RPA+ on r²SCAN's orbitals gives F(i) migration in silicon carbide (3C, singly negative) (remark: At the lowest form or the saddle a carrier is only weakly bound, and spreads over much of the supercell; At the highest saddle the closed shell isn't the lowest electronic state; r2SCAN's gap at that k-point is only 0.24 eV in one structure, and the RPA is unsure at small gaps; this method missed its lab check) a migration energy for three-dimensional diffusion of 2.97 eV.

r²SCAN gives Co migration by the interstitial mechanism in Al2O3 in C2/m (θ-phase, charge 0, unpaired electrons: 1) a migration barrier height along [0 1 0] of 0.10 eV, an upper-bound estimate of the (2 0 -1) in-plane migration energy barrier of 1.92 eV and a 3D migration energy E_m (upper bound) of 2.48 eV.

RPA+ on r²SCAN's orbitals gives Hf(i) migration in gallium phosphide (net charge 0, unpaired electrons: 2) (remark: r2SCAN's gap at that k-point is only 0.45 eV in one structure, and the RPA is unsure at small gaps) a migration energy for three-dimensional diffusion of 1.30 eV.

HSE predicts that F migration by the vacancy mechanism in HfO2 (monoclinic, on O's site, paired with a vacancy of O, charge +1) (remark: this method missed its lab check) has an E_m in the (1 0 0) plane of 3.15 eV.

HSE gives Sb migration by the interstitial mechanism in HfSiO4 in I41/amd (zircon-type, charge -1) a migration barrier height along [0 0 1] of 0.57 eV.

r²SCAN on a learned potential's paths predicts that Al diffusion via vacancies in aluminum nitride (ion charge: 3, path: the easiest) (remark: The barrier in all three directions came out 0.12 eV below that of the easiest path, which can't be so. The two calculations differ in their size corrections or in the hops that they took to DFT, and both are that unsure) has a migration barrier of 2.45 eV.